Computed values

amorphous indium gallium zinc oxide with an atomic ratio of In:Ga:Zn = 1:4:1, O atom (bonded to 2 Ga and 1 Zn; 2.87 Å from the defect) at an O vacancy (charge 0; the missing O was bonded to 1 Ga and 2 Zn; nearest metals Zn at 1.5 Å, Ga at 1.7 Å, Zn at 1.9 Å, Ga at 3.2 Å and In at 3.6 Å); r²SCAN (remark: such values missed their lab check; a learned potential made the glass; includes a lasting rearrangement of the glass); C_Q(¹⁷O) 4.62 MHz; electric-field-gradient (EFG) asymmetry η 0.79